First-principles data

We ran transition-state theory on r2SCAN+rVV10 on H2 adsorbed on Cu2O(100) with 5.6 bridging OH per nm² (a model of copper's native oxide), carrying the product of O-H* + Mo(NMe2)4 → O-Mo(NMe2)3* + HNMe2 (1.43 nm² supercell, gas pressure 10 Pa) (remark: not checked against measurements) and found that its log10 of the equilibrium fractional coverage of the molecular (non-dissociated) precursor state at 250 °C, ignoring its reactions is -8.4.

We ran transition-state theory on rev-vdW-DF2//r2SCAN+rVV10 on H2 adsorbed on a full inhibitor layer of HCOOH (bound by HCOOH → CHO2* + ½ H2; 5.6 per nm²) on TiN(100) (clean surface) (1.78 nm² supercell, gas pressure 10 Pa) (remark: r2SCAN+rVV10 missed its lab check on layers' densities and losses) and found that its log10 of the equilibrium fractional coverage of the molecular (non-dissociated) precursor state at 250 °C, ignoring its reactions is -7.6.

When tricarbonyl(trimethylenemethane)ruthenium adsorbed on Si(100)-(2×1), with one Cl on each dimer atom (1.18 nm² cell, gas at 10 Pa) is calculated with transition-state theory on rev-vdW-DF2//r2SCAN+rVV10 (remark: not checked against measurements), the log10 of the equilibrium fractional coverage of the molecular (non-dissociated) precursor state at 250 °C, ignoring its reactions is -10.6.

When MoCl5 adsorbed on a full inhibitor layer of octylphosphonic acid (bound by OctPO3H2 + OH* → PC8H18O3* + H2O; 4.1 per nm²) on amorphous SiO2 with 4.1 OH per nm² (1.45 nm² cell, gas at 10 Pa) is calculated with transition-state theory on r2SCAN+rVV10 (remark: not checked against measurements; one patch of a glass that a learned potential made; the slab has a lower form; with estimated vibrations), the log10 of the equilibrium fractional coverage of the molecular (non-dissociated) precursor state at 400 °C, ignoring its reactions is -9.3.

We ran transition-state theory on rev-vdW-DF2//r2SCAN+rVV10 on bis(cyclopentadienyl)cobalt adsorbed on bare molybdenum(110) (1.12 nm² supercell, gas pressure 10 Pa) (remark: this method missed its lab check on desorption; crowded by its periodic images; the adsorbed molecule has a nearly broken bond) and found that its log10 of the equilibrium fractional coverage of the molecular (non-dissociated) precursor state at 250 °C, ignoring its reactions is 0.0.

When H2 adsorbed on AlN(0001), with NH2 on three in four of the top Al atoms and NH3 on the rest, carrying the product of N-H* + MoCp2H2 → N-MoH2(C5H5)* + CpH (1.00 nm² cell, gas at 10 Pa) is calculated with transition-state theory on optB88-vdW//r2SCAN+rVV10 (remark: not checked against measurements; the polar slab has an unscreened field; the precursor's own reaction is doubtful), the log10 of the equilibrium fractional coverage of the molecular (non-dissociated) precursor state at 250 °C, ignoring its reactions is -7.6.

When H2 adsorbed on hydroxylated m-ZrO2(-111) with 4.5 nm⁻² bridging OH, after O-H* + MoOF4 → O-MoOF3* + HF (1.33 nm² supercell, gas pressure 10 Pa) is calculated with transition-state theory on r2SCAN+rVV10 (remark: not checked against measurements; includes a rearrangement of the surface), the log10 of the equilibrium fractional coverage of the molecular (non-dissociated) precursor state at 250 °C, ignoring its reactions is -9.1.

We ran transition-state theory on r2SCAN+rVV10 on WF6 adsorbed on a full inhibitor layer of acetic acid (bound by AcOH → C2H3O2* + ½ H2; 7.4 per nm²), less one molecule per cell, on bare tungsten(110) (1.48 nm² supercell, gas pressure 10 Pa) (remark: not checked against measurements; the adsorbed precursor is ionized, so this holds only at about one per cell; with estimated vibrations) and found that its log10 of the equilibrium fractional coverage of the molecular (non-dissociated) precursor state at 400 °C, ignoring its reactions is -4.1.